Crystal; System; Method; Remark; Result
the gas-phase reaction Ni(iPrCp)2 → Ni(iPrCp) + iPrCp; -; PBE0-D3(BJ); not checked against measurements; "bond dissociation energy at 298 K (as an enthalpy) 346.1 kJ mol⁻¹; reaction entropy at 298 K and 1 bar 212 J/(mol K)"
reaction Ru(C2H5)Cp(CO)2* → Ru(CH3CH)Cp(CO)2* + H* on Ru(0001) precovered with 1.9 (Cp) per nm²; cell cross-section 1.59 nm^2; RPBE//rev-vdW-DF2; the reactant is unbound in this method, so this means little; forward barrier Ea,fwd, referenced to the adsorbed reactant 0.70 eV